Simulation summary

We ran rigid-ion Morse (force field) on ordered Mg0.25Zn0.75O(010) [Amm2, orthorhombic] (7.9 Å slab) and found that its surface formation energy is 2.92 J/m^2.
We ran DFT-PBEsol on the (11-20) surface of wurtzite AlP [P63mc] (9.6 Å film) and found that its mean nearest-neighbor separation is 2.335 angstrom, its extent of the slab's atomic coordinates along the surface normal is 8.051 angstrom and its shortest interatomic contact is 2.297 angstrom.
When rutile tin dioxide(100) [P42/mnm, tetragonal] (7.2 Å slab) is calculated with HSE06@PBE, the computed bandgap is 2.86 eV. In experiments on SnO2 (P42/mnm), the band gap is 3.7 eV (n-type).
We ran DFT-PBEsol on ordered Sc0.75In0.25N(110) [P4/mmm, tetragonal] (6.8 Å slab) and found that its electron affinity χ is 2.77 eV.
When TiMoC2(11-20) [P-6m2, hexagonal] (7.1 Å slab) is calculated with RPBE, the work function Φ is 3.55 eV.
When HgMnRbCsF6 [F-43m, cubic] is calculated with DFT-PBE, the maximum spin magnetic moment on a single atom is 2.797 μB.
We ran HSE06@PBE on neutral V_S (site 4 of 6) in Zn3Hg5CdMg3S12 [P31m, trigonal] (24 atoms per supercell) and found that its computed largest eigenvalue gap in the neighborhood of the Fermi level is 2.084 eV and its computed HOMO-LUMO gap is 2.084 eV.
We ran DFT-r2SCAN on fluorite-type cobalt disilicide(111) [Fm-3m, cubic] (9.3 Å slab) and found that its total DOS at the Fermi energy is 0.673 states/eV per atom.
We ran MACE-MPA-0 (machine-learned potential) on Sn3ZnO4 [P-1] (remark: doubtful: it relaxed to a cell whose proportions differ from the given one's by over 8%) and found that its mean atomic volume is 19.9 Å³/atom.
We ran DFT-r2SCAN on NiPtSi2(010) [Pmn21, orthorhombic] (5.4 Å slab) and found that its surface formation energy is 1.92 J/m^2.
We ran DFT-HSE06 on Si_Al in AlGaInSb3 [P3m1, trigonal] (substitution level 1/4) (remark: doubtful) and found that its total spin magnetic moment of the cell is 0.000 μB and its maximum spin magnetic moment on a single atom is 0.000 μB.
We ran DFT-PBE on the (11-20) surface of Sn2SiGe3 [P3m1] (4.2 Å film, hydrogen-capped) and found that its distance between the slab's top and bottom atomic planes, not counting H is 2.269 angstrom and its shortest distance between non-H atoms is 2.415 angstrom.